Crystal & Symmetry & Case & Theory & Remark & Result & measured \\
\hline
Hf$_{2}$ZrCN$_{2}$ & P3m1 & uniaxial [11$\bar{2}$0] strain of +3% & rev-vdW-DF2 & - & average volume per atom 12 A^3/atom & - \\
Cu3VS3Se & R3m & +0.75% uniaxial strain along [11-20] & AM05+U & - & average volume per atom 20 A^3/atom & - \\
monoclinic AlNbO$_{4}$ & - & - & SOGGA & - & ΔE$_{f}$ -2.9 eV per atom & - \\
Al$_{4}$NAs$_{3}$ & Pmm2 & - & SOGGA & - & average volume per atom 19 A^3/atom & - \\
Cd$_{2}$Mg$_{3}$ZnS$_{6}$ & Cm & - & SevenNet-0 (machine-learned potential) & - & bulk modulus K 55 GPa & - \\
TaZrWSi$_{6}$ & Fmm2 & - & LDA & - & average volume per atom 14 A^3/atom & - \\
CuLuS$_{2}$ & R$\bar{3}$m & - & LDA & doubtful: it includes the strain energy of another functional's geometry & ΔE$_{f}$ -1.3 eV per atom & - \\
CsKBi2O5 & P1 & - & PBEsol & doubtful: the cell and its end members may not have kept one structure & enthalpy of mixing ΔH$_{mix}$ from the P1 end members Cs$_{2}$Bi$_{2}$O$_{5}$ and K$_{2}$Bi$_{2}$O$_{5}$ 12.34 meV/atom & - \\
Sr$_{2}$Cu & Pnnm & - & vdW-DF-C09 & - & DOS near E$_{F}$ (about ±0.2 eV) 0.598 states/eV per atom; polycrystalline shear modulus in the Voigt-Reuss-Hill approximation 5.40 GPa; Hill Young's modulus E$_{H}$ 14.99 GPa; ν (Hill average) 0.388; polycrystalline longitudinal sound velocity 2.886 km s⁻¹; polycrystalline transverse sound velocity 1.234 km s⁻¹ & - \\
Cd$_{4}$SeS$_{3}$ & Amm2 & - & GAM & - & computed bandgap 1.1 eV & - \\
CaCAs$_{2}$ & R$\bar{3}$m & - & r2SCAN & - & ΔE$_{f}$ 0.1 eV per atom & - \\
PdGa & Pnma & in the PdSn lattice & PET-MAD-S 1.6 (machine-learned potential) & - & lowest Γ-point phonon frequency excluding acoustic modes (imaginary reported as negative) 46.35 1/cm & - \\
NiCu$_{4}$ & I4/m & (001) plane strained biaxially by +2.4% & r2SCAN & without LO-TO splitting & highest optical phonon frequency at Γ 237 1/cm & - \\
AgGaTe$_{2}$ & I$\bar{4}$2d & uniaxial [110] strain of -1.5% & DD-RSH-CAM & - & computed bandgap 1.4 eV & unstrained AgGaTe2 (chalcopyrite, I-42d): band gap = 1.32 eV (298 K, direct) \\
AlInO3 & P63/mmc & - & PBEsol & - & average volume per atom 12 A^3/atom & - \\
1T-SiTe$_{2}$ & P$\bar{3}$m1 & +2.4% equibiaxial strain in (0001), other strain components zero & HSE06 & - & DOS near E$_{F}$ (about ±0.2 eV) 0.330 states/eV per atom; mean magnitude of the group velocity on the Fermi surface 4.405 10⁵ m/s & - \\
BaAg2AuZn & I4mm & - & PET-MAD-S 1.6 (machine-learned potential) & - & polycrystalline shear modulus in the Voigt-Reuss-Hill approximation 14.57 GPa; Hill Young's modulus E$_{H}$ 40.24 GPa; C$_{11}$ 77.30 GPa; C$_{12}$ 35.23 GPa; C$_{13}$ 52.58 GPa; C$_{33}$ 71.96 GPa & - \\
La$_{3}$In$_{2}$Ga & P$\bar{3}$m1 & ε = +1.5% along [11$\bar{2}$0], all other strain components zero & PET-OMAD-S (machine-learned potential) & without LO-TO splitting & highest optical phonon frequency at Γ 128 1/cm & - \\
Co$_{2}$Al$_{2}$Si & P$\bar{3}$m1 & uniaxial [0001] strain of +1% & r²SCAN+rVV10 & - & average volume per atom 13 A^3/atom & - \\
Sr$_{4}$TiSnO$_{8}$ & C2/m & - & r2SCAN & - & computed smallest direct gap 3.667 eV & - \\
α-ZnP$_{2}$ & - & (001) plane strained biaxially by +3% & PBEsol & - & strain energy 14.54 meV/atom; average of the two in-plane principal stresses (tension taken as positive) 3.900 GPa & - \\
Ga5P3AsSb & R3m & - & MACE-MPA-0 (machine-learned potential) & - & bulk modulus K 68 GPa & - \\
In$_{2}$Si$_{2}$S$_{3}$O$_{3}$ & P1 & uniaxial [001] strain of +1% & HSE06 & - & computed bandgap 2.7 eV & - \\
SrHfF$_{6}$ & Fm$\bar{3}$m & - & HSE06+BSE & - & E$_{B}$ of the lowest-lying direct exciton 3.414 eV; E$_{X}$ (lowest bright state) 6.580 eV; 589 nm refractive index with excitonic contributions included 1.442 & - \\
Nb$_{2}$NiAl$_{8}$ & P4/mmm & - & optPBE-vdW & - & ΔE$_{f}$ -0.3 eV per atom & - \\
Zr3SeS2H3Cl3 & Cm & - & HSEsol & - & computed bandgap 2.8 eV & - \\
AgAcPH & P4/nmm & +3.6% shear, axes [100] and [001] & r2SCAN & - & lowest Γ-point phonon frequency excluding acoustic modes (imaginary reported as negative) 61.62 1/cm & - \\
TiSiC2 & P-4m2 & - & MACE-MPA-0 (machine-learned potential) & - & polycrystalline shear modulus in the Voigt-Reuss-Hill approximation 60.35 GPa; Hill Young's modulus E$_{H}$ 161.7 GPa; C$_{11}$ 293.9 GPa; C$_{12}$ 62.41 GPa; C$_{13}$ 140.5 GPa; C$_{33}$ 245.3 GPa & - \\
MgHfO$_{3}$ & R3c & - & HSE06 & - & computed smallest direct gap 7.044 eV & - \\
LaCu3Al2 & P6/mmm & - & rev-vdW-DF2 & - & average volume per atom 17 A^3/atom & - \\
Ru3Rh & Pmm2 & - & r2SCAN & - & average volume per atom 14 A^3/atom & - \\
W2GeSi3 & P4/mmm & - & PBEsol & - & bulk modulus K 222 GPa & - \\